Computed values

[DD-PBE0 on HSE06 geometries] AlN (aluminium nitride), titanium–oxygen complex (Ti_{Al}–O_{N}), charge +1, spin 1/2, about Cs symmetry, nucleus: Al with 4 N at 1.89 to 1.90 Å, 3.18 Å from the atom with the most spin, mean of 2 alike (remark: the isotropic part lacks core polarization): isotropic component of the aluminum-27 hyperfine interaction = 3.74 MHz, ²⁷Al anisotropic hyperfine constant b (A∥ = a + 2b) = 0.67 MHz